- InGaZnO4 in the amorphous phase, In atom (bonded to 5 O; 3.28 Å from the defect) at interstitial H (charge -1; as a hydroxyl; nearest metals Ga at 2.5 Å, In at 2.6 Å, Zn at 2.8 Å, Zn at 2.9 Å and In at 3.1 Å): HSE06 on r2SCAN geometries (remark: such values missed their lab check, which had only other elements; a learned potential made the glass; it may ionize in a larger cell; metals trap two of the electrons, and in HSE06 such forms are almost never as stable as charge +1; the sign means little, as η is near 1) C_Q(¹¹⁵In) -176 MHz